Calculated properties

ordered CuIn$_{0.5}$Ga$_{0.5}$O$_{2}$ (Pmma, No. 51) | PBE | longest Cu–neighbour distance in the first coordination sphere: 1.865 Å